DFT results

According to LDA, K2Ga2S3Se (R3m) has a N(E) within ~0.2 eV of E_F of 0.554 states/eV per atom.
According to r²SCAN, NiTaTi₂ (P4/mmm) has a ΔE_f of -0.18 eV/atom.
According to r2SCAN+rVV10, CSe₂ (Pnma) has a m_e* of 1.24 m_0.
At the optB88-vdW level, Nb5W (Cmmm) shows an average volume per atom of 17.7 Å3/atom.
At the r²SCAN level, Br₃Cl₃Fr₂Pt₂ (R-3m) shows an average volume per atom of 27.7 Å3/atom.
According to HSE06, CrOsTa₂ (P4/mmm) has an average volume per atom of 15.2 Å3/atom.
According to r²SCAN, CdZn6Se7 (R3m) (+1.5% biaxial strain in the (0001) plane, other dimensions held) has a harmonic average of the effective mass of holes over crystal directions of 0.428 m_0, a ΔE vs. the undeformed cell of 4.692 meV per atom and an average in-plane stress (tensile positive) of 2.060 GPa.
According to r²SCAN, LaZn2GeO (Cmcm) has a N(E) within ~0.2 eV of E_F of 0.267 states/eV per atom.